Boltzmann equation in r2SCAN predicts that SrCa2O3 in P-3m1 has a ratio of coherence conductivity κc to total lattice thermal conductivity κL at 300 K (BTE with the r2SCAN functional) of 2.78 %, a ratio of largest to smallest principal lattice thermal conductivity at 300 K from the phonon Boltzmann equation at the r²SCAN level of 1.15, a lattice thermal conductivity along the least conductive direction at 300 K (BTE, r2SCAN) of 8.27 W/m-K, a r2SCAN BTE mode-averaged phonon linewidth normalized by frequency at 300 K of 2.12 %, a r2SCAN BTE lattice thermal conductivity at 300 K, averaged over x, y and z of 9.10 W/m-K and a mean phonon thermal conductivity κph at 300 K and 20 nm grain size calculated with the r2SCAN functional of 4.13 W/m-K. DFT (r2SCAN) predicts that the (001) Co5Ga6 surface in Immm has a surface energy σ of 1.47 J/m^2.